ωB97X-D3(BJ) gives gaseous MoSF4⁺ (doublet, rearranged, cation of: tetrafluorosulfidomolybdenum) a zero-point energy E<sub>ZP</sub> of 0.302 eV, a harmonic frequency of the softest vibrational mode of 59 cm-1 and a highest harmonic frequency ω<sub>max</sub> of 872 cm-1. ωB97X-D3(BJ) predicts that gaseous SiCl2 (name: silicon dichloride) has a zero-point energy E<sub>ZP</sub> of 0.079 eV. ωB97X-D3(BJ) gives gaseous RuS2⁻ (quartet, anion of: ruthenium disulfide) (remark: a ground state's spin is unsure) a zero-point energy E<sub>ZP</sub> of 0.070 eV. ωB97X-D3(BJ) gives gaseous In(vinyl)⁻ (doublet, anion of: vinylindium) a zero-point energy E<sub>ZP</sub> of 1.075 eV, a harmonic frequency of the softest vibrational mode of 159 cm-1 and a highest harmonic frequency ω<sub>max</sub> of 3111 cm-1. ωB97X-D3(BJ) gives gaseous BCl2(NCO)⁻ (doublet, anion of: dichloro(isocyanato)borane) a zero-point energy E<sub>ZP</sub> of 0.506 eV, a harmonic frequency of the softest vibrational mode of 28 cm-1 and a highest harmonic frequency ω<sub>max</sub> of 2404 cm-1. ωB97X-D3(BJ) gives gaseous WCl2⁻ (quartet, anion of: tungsten dichloride) (remark: a ground state's spin is unsure) a zero-point energy E<sub>ZP</sub> of 0.049 eV. ωB97X-D3(BJ) predicts that gaseous SeS2⁻ (doublet, anion of: selenium disulfide) has a zero-point energy E<sub>ZP</sub> of 0.072 eV. ωB97X-D3(BJ) gives gaseous InI3 (name: indium triiodide) a zero-point energy E<sub>ZP</sub> of 0.052 eV. ωB97X-D3(BJ) gives gaseous BrF⁻ (doublet, anion of: bromine monofluoride) a zero-point energy E<sub>ZP</sub> of 0.018 eV and a harmonic vibrational wavenumber of 293 cm-1. ωB97X-D3(BJ) predicts that gaseous SiMe2F2 (name: difluorodimethylsilane) has a zero-point energy E<sub>ZP</sub> of 2.183 eV. ωB97X-D3(BJ) gives gaseous InEtCl2⁻ (doublet, anion of: dichloro(ethyl)indium) a zero-point energy E<sub>ZP</sub> of 1.798 eV. ωB97X-D3(BJ) gives gaseous In(OiPr)3 (name: triisopropoxoindium) a zero-point energy E<sub>ZP</sub> of 8.048 eV. ωB97X-D3(BJ) gives gaseous AsFBr2⁺ (doublet, cation of: dibromofluoroarsine) a zero-point energy E<sub>ZP</sub> of 0.121 eV. ωB97X-D3(BJ) predicts that gaseous RuH(PF3)⁺ (triplet, cation of: hydrido(trifluorophosphine)ruthenium) has a zero-point energy E<sub>ZP</sub> of 0.483 eV, a harmonic frequency of the softest vibrational mode of 106 cm-1 and a highest harmonic frequency ω<sub>max</sub> of 2183 cm-1. ωB97X-D3(BJ) gives gaseous SiMe2(SH)⁻ (singlet, anion of: dimethyl(sulfanyl)silicon) a zero-point energy E<sub>ZP</sub> of 2.230 eV. ωB97X-D3(BJ) gives gaseous WI3 (name: tungsten triiodide) a zero-point energy E<sub>ZP</sub> of 0.052 eV.